Computed values

[DFT-r2SCAN] Nb6CoRh [Pm-3]: DOS near E_F (about ±0.4 eV) = 0.876 states/eV per atom, polycrystalline shear modulus in the Voigt-Reuss-Hill approximation = 91.32 GPa, Young's modulus (Voigt–Reuss–Hill average) = 239.0 GPa, ΔE_mix vs. Pm-3n Nb₃Rh and Pm-3n Nb₃Co = 4.344 meV per atom, isotropic Poisson ratio (VRH) = 0.309, longitudinal sound speed in the polycrystalline material = 6.059 km/s
[DFT-r2SCAN] CuAg₃Nb₄O₁₂ [P1]: cell volume per atom = 11.9 A^3/atom
[DFT-PBEsol] Rb3O4F [I4/mmm], (100) surface, 6.1 Å film: calculated band gap = 0.00 eV
[rMS-RPBEl] Ru3Sn2S2 [R-3m]: DOS near E_F (about ±0.4 eV) = 0.952 states/eV per atom
[DFT-PBEsol] CaZnAsH [R-3m], neutral vacant hydrogen site (Va_{H}), 56-site supercell (remark: doubtful: the moment doesn't fit the electron count, so bands are partly filled on this k-mesh): calculated E_LUMO − E_HOMO = 0.000 eV
[r2SCAN+D3(BJ)-ATM] Rb2OsO2F4 [C2/m], neutral Os vacancy, 36-atom cell (remark: doubtful): M_tot per cell = 0.000 μ_B
[vdW-DF-cx] IrAsTe [Pmn2₁], neutral vacant arsenic site (Va_{As}), 24-site supercell, all Δμ = 0 relative to the elemental phases (remark: doubtful: it includes the strain energy of another functional's geometry): formation energy = 3.55 eV
[DFT (LDA)] Ag₆SnSb [P4/mmm], gallium substitutional on tin (Ga_{Sn}), 1 of 4 replaced (remark: doubtful: it includes the strain energy of another functional's geometry): energy of substitution = -0.03 eV
[HSEsol] GaB₂P₂Sb [P3m1], (11-20) slab, 9.0 Å thick layer: calculated minimum direct energy gap = 1.079 eV
[DFT-r2SCAN] K₂CdSn [Cmcm], germanium substitutional on tin (Ge_{Sn}), 1 of 8 replaced: a-axis length = 10.85 Å, cell length b = 8.580 Å, unit-cell parameter c = 6.424 Å, doped-site bond distance d_avg, averaged over the 2 nearest neighbours = 2.616 Å, relative change in mean atomic volume = -1.365 %
[DFT-PBEsol] Cs₂In₂As₂O [C2/m], sulfur substitutional on arsenic (S_{As}), 1 of 8 replaced (remark: doubtful: the k-mesh, or the interpolation on it, may be too coarse): energy of substitution = -0.57 eV
[GW (G0W0 from r2SCAN)] tetradymite-type Bi₂Te₂Se [R-3m]: calculated largest gap near E_F = 0.606 eV, calculated E_LUMO − E_HOMO = 0.606 eV [experimental value: band gap = 0.3 eV (n-type)]
[vdW-DF] Hf₂NiCu₃Al₂ [P3m1], (11-20) slab, 8.3 Å thick layer (remark: doubtful: it includes the strain energy of another functional's geometry): γ_surf = 1.93 J/m²
[DFT-r2SCAN] Ti₄TaRu₅ [P4/mmm] (remark: doubtful): DOS near E_F (about ±0.2 eV) = 0.401 states/eV per atom
[DFT-r2SCAN] Os₄Sb₄Te₃S [P1]: hole effective mass m_h* harmonically averaged over directions = 0.661 m_e, ΔE_mix vs. P21/c OsSbTe and P21/c OsSbS = 44.19 meV per atom
[DFT-r2SCAN] Ba₂Mg₃Si₄ [P-1], zirconium substitutional on barium (Zr_{Ba}) (14-fold site), 1 of 8 replaced: DOS near E_F (about ±0.4 eV) = 0.327 states/eV per atom
[DFT-HSE06] Cd₂HgSe₃ [R3], neutral cadmium on the mercury site (Cd_{Hg}) (site 2 of 2), 24-site supercell, all Δμ = 0 relative to the elemental phases (remark: doubtful: it includes the strain energy of another functional's geometry): formation energy = -0.91 eV
[vdW-DF-cx] Hf₅SSe₈Te [Cm], isolated sheet, 1 monolayer: electron affinity (EA) = 5.01 eV
[DFT-PBEsol] Ag₂In, (101)-cut slab, approx. thickness: 8 Å, orientation: {610} (parent cubic basis), substitution: Bi for outermost In: calculated band gap = 0.00 eV
[vdW-DF-cx] GeSiC [P-3m1], neutral silicon on the germanium site (Si_{Ge}), 24-site supercell, all Δμ = 0 relative to the elemental phases (remark: doubtful: it includes the strain energy of another functional's geometry): formation energy = -0.58 eV
[r2SCAN+D3(BJ)] Ca3Ag3AsSb2 [P-62m], (10-10) surface, 19.0 Å film (remark: doubtful: it includes the strain energy of another functional's geometry): γ_surf = 1.07 J/m²
[DFT-r2SCAN] Ta₃W₂ [I4/mmm], neutral hydrogen interstitial (Hᵢ), in the tungsten-rich limit, using a cell of 25 atoms: formation energy = -0.39 eV
[DFT-HSE06] Cd₄BeSTe₄ [Cm]: cell volume per atom = 30.6 A^3/atom
[DFT-r2SCAN] Pd₄Co₃NiGe₄ [I-42m]: heat of formation = -0.29 eV per atom